hexagonal TmAgGe (P-62m, #189) by r2SCAN -> ρλ product along the least favorable axis 218 ×10⁻¹⁶ Ω m²
hexagonal LaScNi4Ga2 (P-6m2, #187) by r2SCAN -> ρλ product along the least favorable axis 27.9 ×10⁻¹⁶ Ω m²
Gd2Cu2Cd (P4/mbm) by r2SCAN -> ρλ product along the least favorable axis 19.6 ×10⁻¹⁶ Ω m², spin polarisation of the current -17 %
Rh5Pt4Zn (Pmmm) by r2SCAN -> ρλ product along the least favorable axis 9.50 ×10⁻¹⁶ Ω m²
monoclinic Y3AgZn3 (C2/m, #12) by r2SCAN -> ρλ product along the least favorable axis 39.8 ×10⁻¹⁶ Ω m², spin polarisation of the current 9 %
Y6FeGe2 (P-62m) by r2SCAN -> ρλ product along the least favorable axis 54.7 ×10⁻¹⁶ Ω m², spin polarisation of the current 24 %
tetragonal CoRhPd2As2 (P-4m2, #115) by r2SCAN -> ρλ product along the least favorable axis 43.7 ×10⁻¹⁶ Ω m²
orthorhombic TaCoP2 (Pnma, #62) by r2SCAN -> ρλ product along the least favorable axis 31.9 ×10⁻¹⁶ Ω m²
SrYIn2 (P4/mmm) by r2SCAN -> ρλ product along the least favorable axis 20.1 ×10⁻¹⁶ Ω m²
ZrTi5Al3 (P63/mcm) by r2SCAN -> ρλ product along the least favorable axis 31.8 ×10⁻¹⁶ Ω m²
orthorhombic HfCo5P2 (Immm, #71) by r2SCAN -> ρλ product along the least favorable axis 45.1 ×10⁻¹⁶ Ω m²
tetragonal Y2TiMnSi2 (P-4m2, #115) by r2SCAN -> ρλ product along the least favorable axis 67.5 ×10⁻¹⁶ Ω m², spin polarisation of the current -63 %
orthorhombic Ti4NiN2 (Cmcm, #63) by r2SCAN -> ρλ product along the least favorable axis 28.6 ×10⁻¹⁶ Ω m²
orthorhombic Hf2ZrIr2In3 (Amm2, #38) by r2SCAN -> ρλ product along the least favorable axis 53.6 ×10⁻¹⁶ Ω m²
hexagonal Ba2Cu6P3 (P-62m, #189) by r2SCAN -> ρλ product along the least favorable axis 184 ×10⁻¹⁶ Ω m²
Ag4ZnGa5 (C2/m) by r2SCAN -> ρλ product along the least favorable axis 14.1 ×10⁻¹⁶ Ω m²
orthorhombic LaHfNi2Al4 (Amm2, #38) by r2SCAN -> ρλ product along the least favorable axis 40.5 ×10⁻¹⁶ Ω m²
monoclinic Ca2InSbP (P21/m, #11) by r2SCAN+rVV10 -> ρλ product along the least favorable axis 694 ×10⁻¹⁶ Ω m²
monoclinic Y6Si2AsTe3 (C2/m, #12) by r2SCAN+rVV10 -> ρλ product along the least favorable axis 52.8 ×10⁻¹⁶ Ω m²
orthorhombic Sc3CuS (Cmcm, #63) by r2SCAN -> ρλ product along the least favorable axis 36.6 ×10⁻¹⁶ Ω m²
orthorhombic Sc4Ga3Sn (Pmm2, #25) by r2SCAN -> ρλ product along the least favorable axis 25.6 ×10⁻¹⁶ Ω m²
hexagonal Ti3Co2Zn3 (P-62m, #189) by r2SCAN -> ρλ product along the least favorable axis 19.1 ×10⁻¹⁶ Ω m²
orthorhombic Ca5La (Amm2, #38) by r2SCAN -> ρλ product along the least favorable axis 86.5 ×10⁻¹⁶ Ω m², spin polarisation of the current 6 %
rhombohedral Y3Co2Ni7 (R-3m, #166) by r2SCAN -> ρλ product along the least favorable axis 24.3 ×10⁻¹⁶ Ω m², spin polarisation of the current 47 %
orthorhombic Sr2Pt2Zn (Immm, #71) by r2SCAN -> ρλ product along the least favorable axis 23.5 ×10⁻¹⁶ Ω m²
Mn4CrTe8 (C2/m) by r2SCAN+rVV10 -> ρλ product along the least favorable axis 36.9 ×10⁻¹⁶ Ω m², spin polarisation of the current 84 %
tetragonal TbCo2B2 (I4/mmm, #139) by r2SCAN -> ρλ product along the least favorable axis 19.1 ×10⁻¹⁶ Ω m²
triclinic Zr3CrMn8 (P1, #1) by r2SCAN -> ρλ product along the least favorable axis 50.0 ×10⁻¹⁶ Ω m², spin polarisation of the current 15 %
orthorhombic SrCaRhP (Amm2, #38) by r2SCAN -> ρλ product along the least favorable axis 158 ×10⁻¹⁶ Ω m²
hexagonal Ba2Ag3In6 (P-62m, #189) by r2SCAN -> ρλ product along the least favorable axis 54.1 ×10⁻¹⁶ Ω m²
Zr2AlSi (Amm2) by r2SCAN -> ρλ product along the least favorable axis 23.7 ×10⁻¹⁶ Ω m²
Gd5Ga3 (P4/ncc) by r2SCAN -> ρλ product along the least favorable axis 137 ×10⁻¹⁶ Ω m²